Calculated properties

Aluminum-site germanium paired with a vacancy on the aluminum sublattice in wurtzite aluminium nitride [P6_3mc] (charge +1, spin 3/2, about Cs symmetry, nucleus: N with 3 Al at 1.88 Å, 3.48 Å from the atom with the most spin) was studied in HSE06, where its smallest-magnitude principal value of the ¹⁴N hyperfine tensor equals -3.38 MHz, its principal component of A(¹⁴N) with the second-largest magnitude equals -3.41 MHz, its largest-magnitude principal value of the ¹⁴N hyperfine tensor equals 33.2 MHz and its part of the ¹⁴N hyperfine constant a_iso due to core-electron spin polarization equals -12.2 MHz.
Within HSE06, boron-site carbon paired with boron-site magnesium in h-boron nitride [P6_3/mmc] (at the measured lattice, charge -1, spin 1/2, about C1 symmetry, nucleus: N with 1 C at 1.41 Å and 2 B at 1.43 to 1.46 Å, 1.41 Å from the atom with the most spin) (remark: this charge is never the stable one) is found to have a smallest-magnitude principal value of the ¹⁴N hyperfine tensor of -2.67 MHz, a principal component of A(¹⁴N) with the second-largest magnitude of -4.53 MHz, a largest-magnitude principal value of the ¹⁴N hyperfine tensor of -4.69 MHz and a part of the ¹⁴N hyperfine constant a_iso due to core-electron spin polarization of 0.40 MHz.
Within HSE06, gallium-site calcium paired with gallium-site scandium in α-gallium mononitride (charge 0, spin 1/2, about C1 symmetry, nucleus: N with 4 Ga at 1.92 to 1.96 Å, 2.88 Å from the atom with the most spin) is found to have a smallest-magnitude principal value of the ¹⁴N hyperfine tensor of 0.61 MHz, a principal component of A(¹⁴N) with the second-largest magnitude of 0.62 MHz, a largest-magnitude principal value of the ¹⁴N hyperfine tensor of 10.8 MHz and a part of the ¹⁴N hyperfine constant a_iso due to core-electron spin polarization of -3.33 MHz.